With HSE06+D3(BJ), we obtain for the point defect Sb_i^× in Bi5SbTe9 [P3m1] (45-atom cell, chemical potentials of the pure elements) (remark: doubtful: it includes the strain energy of another functional's geometry) a formation energy of 2.12 eV.